{"formula": "AgAlS2", "sg": "P42/m", "xc": "r2SCAN", "incompressibility [GPa]": 10}
{"formula": "GdNbSe4", "sg": "C2/c", "xc": "SevenNet-l3i5 (machine-learned potential)", "incompressibility [GPa]": 57}
{"formula": "WRh2", "sg": "I4/mmm", "xc": "PBEsol", "incompressibility [GPa]": 292}
{"formula": "Sr2Ir", "sg": "C2/m, no. 12", "xc": "LDA", "incompressibility [GPa]": 37}
{"formula": "WRh", "sg": "Pmma, no. 51", "xc": "PBEsol", "incompressibility [GPa]": 322}
{"formula": "Zr2PtSi2", "sg": "Immm, no. 71", "xc": "PBEsol", "incompressibility [GPa]": 178}
{"formula": "Ga4Al3NAs6", "sg": "R3m, no. 160", "xc": "PET-OMat-S (machine-learned potential)", "incompressibility [GPa]": 66}
{"formula": "IrAgZnGa", "sg": "F-43m, no. 216", "xc": "PET-OMat-S (machine-learned potential)", "incompressibility [GPa]": 142}
{"formula": "Ru3Ni3GeSi5", "sg": "P4mm, no. 99", "xc": "PET-OMat-S (machine-learned potential)", "incompressibility [GPa]": 184}
{"formula": "SrCu3Si4O12", "sg": "Im-3, no. 204", "xc": "MACE-MPA-0 (machine-learned potential)", "incompressibility [GPa]": 247}
{"formula": "Na2HCl", "sg": "P4/mmm, no. 123", "xc": "LDA", "incompressibility [GPa]": 29}
{"formula": "RbNa2Li3P2", "sg": "R-3m, no. 166", "xc": "r2SCAN", "incompressibility [GPa]": 23}
{"formula": "Ta2W2Co", "sg": "I4/mmm", "xc": "PBEsol", "remark": "not the ground state", "incompressibility [GPa]": 248}
{"formula": "InAl3AsSb3", "sg": "Pmm2, no. 25", "case": "at the lattice parameters of InAl3PSb3", "xc": "r2SCAN", "incompressibility [GPa]": 64}
{"formula": "CsRb3Gd4S8", "sg": "R-3m, no. 166", "xc": "PBEsol", "incompressibility [GPa]": 44}
{"formula": "CsAsO2", "sg": "P3121", "xc": "LDA", "remark": "doubtful: the cell is unstable against strain in DFT", "incompressibility [GPa]": 29}
{"formula": "VTiAs2", "sg": "Pmc2_1, no. 26", "xc": "r2SCAN", "incompressibility [GPa]": 124}
{"formula": "Pb7Sn2", "sg": "P-31m, no. 162", "xc": "MACE-MPA-0 (machine-learned potential)", "incompressibility [GPa]": 42}
{"formula": "CoCl2", "sg": "P-3m1, no. 164", "xc": "rev-vdW-DF2", "incompressibility [GPa]": 27, "expt.": "CoCl2 (R-3m): bulk modulus 22.9 GPa"}
{"formula": "LiBiS", "sg": "P2_1/m, no. 11", "xc": "LDA", "incompressibility [GPa]": 27}
{"formula": "CsKZn2P2", "sg": "P-3m1, no. 164", "xc": "PBEsol", "incompressibility [GPa]": 40}
{"formula": "GeBiSe3", "sg": "R-3, no. 148", "xc": "PET-OMAD-S+D3(BJ) (machine-learned potential)", "incompressibility [GPa]": 37}
{"formula": "VAu2", "sg": "P6/mmm", "xc": "PBEsol", "remark": "not the ground state; doubtful", "incompressibility [GPa]": 194}
{"formula": "Mg4PdPt2", "sg": "R-3m, no. 166", "xc": "PBEsol", "incompressibility [GPa]": 95}